Simulation summary

Task: estimate the DFT-r2SCAN result for the silver bismuth fluoride AgBi2F8 [C2/m] (P = 5 GPa).
Answer: first-shell F bond distance (max.) 2.785 Å and relative volume variation -6.545 %

Task: estimate the PET-OMat-S (machine-learned potential) result for T1-Mo5Si3 (uniaxially strained by +0.75% along [110]).
Answer: E(ε) − E(0) 0.804 meV/atom and stress along the uniaxial loading direction (positive for tension) 2.418 GPa

Task: estimate the DFT (LDA) result for the vanadium sulfide V2S5 [P2_1/m] (uniaxially strained by +1% along [010]).
Answer: average DOS within approximately ±0.4 eV of the Fermi level 0.260 states/eV per atom

Q: What does DFT-PBEsol give for ordered BiSe0.2S0.8 [Immm]?
A: The lowest zone-centre optic mode frequency (negative when imaginary) is -150.7 cm⁻¹.

Task: estimate the rSCAN result for Ba2OTe [P4/nmm] (-1% biaxial strain in the (001) plane).
Answer: strong optical absorption onset E_onset at 10 μm⁻¹ 3.216 eV, R(589 nm) 18.07 %, real part of the complex refractive index at 589 nm 2.479, k at 589 nm 0.002, real part of the complex refractive index at 193 nm 1.957 and k at 193 nm 1.613

Task: estimate the DFT-r2SCAN result for Pb2CGe [R3m] (uniaxially strained by +1.5% along [0001]).
Answer: average DOS within approximately ±0.2 eV of the Fermi level 0.243 states/eV per atom, mean Fermi speed 5.861 10⁵ m/s, E(ε) − E(0) 1.649 meV/atom and stress along the uniaxial loading direction (positive for tension) 1.290 GPa

Task: estimate the SevenNet-0 (machine-learned potential) result for Fe7Co [R-3m].
Answer: mean atomic volume 11.5 Å³ per atom

Task: estimate the OFR2 result for YCoOsGe2 [I-4m2].
Answer: formation energy -0.52 eV per atom

Q: What does DFT-r2SCAN give for ordered Ta0.25Nb1.75N [P3m1]?
A: The unit-cell edge length a is 3.122 Å, the cell parameter along the c axis is 19.40 Å, the density is 8.995 g/cm³ and the average nearest-neighbor distance is 2.168 Å.

Task: estimate the MACE-MPA-0+D3(BJ) (machine-learned potential) result for ordered Mg0.5Hg0.5S0.25Te0.75 [P3m1].
Answer: lowest zone-centre optic mode frequency (negative when imaginary) 21.43 cm⁻¹

Task: estimate the DFT-PBEsol result for Pt3AuBi8 intermetallic [R-3] (fixed Pt3AuSb8 cell).
Answer: average DOS within approximately ±0.4 eV of the Fermi level 0.322 states/eV per atom

Q: What does DFT (LDA) give for the lithium silver lutetium sulfide Li3AgLu4S8 [P-3m1]?
A: The effective mass of electrons is 0.36 m0.

Task: estimate the DFT-r2SCAN result for Ti3Rh2Cu2Al intermetallic [Pmm2] (biaxial ε∥ = +1.6%, (001) plane).
Answer: R(589 nm) 51.72 %, real part of the complex refractive index at 589 nm 3.257, k at 589 nm 2.977, real part of the complex refractive index at 193 nm 1.243 and k at 193 nm 2.147

Q: What does DFT-PBEsol give for the molybdenum manganese arsenide MoMnAs [P-43m] (uniaxially strained by +1.5% along [110])?
A: The computed electronic band gap is 0.00 eV.

Task: estimate the DFT-HSE06 result for ordered Ti2MnRh2AuAl1.5Ga0.5 [Fmm2] (uniaxially strained by +1.5% along [010]).
Answer: average DOS within approximately ±0.4 eV of the Fermi level 0.258 states/eV per atom

Task: estimate the PET-OMAD-S (machine-learned potential) result for Sr4Mg4Ga3Sn [Pm].
Answer: mean atomic volume 27.2 Å³ per atom